{"compound": "hafnium dioxide (HfO2)", "space_group": "Pca21, no. 29", "system": "La_Hf-F_O, charge -1, spin 1/2, on the O site with 3 Hf at a mean 2.10 Å, about C1 symmetry, nucleus: La with 7 O at 2.20 to 2.77 Å and 1 F at 2.47 Å, part of the defect, 3.82 Å from the atom with the most spin", "method": "DD-PBE0 on HSE06 geometries", "remark": "this charge is never the stable one; the electron may be partly the host's own", "N↑ − N↓ in the atom's Voronoi cell [electrons]": 0.004}
{"compound": "cubic Y2O3", "space_group": "Ia-3", "system": "Ti on Y's site, charge +2, spin 1/2, on the Y site with 6 O at a mean 2.28 Å, about C1 symmetry, nucleus: Y with 6 O at 2.21 to 2.39 Å, 2.32 Å from the atom with the most spin", "method": "r2SCAN on HSE06 geometries", "N↑ − N↓ in the atom's Voronoi cell [electrons]": -0.008}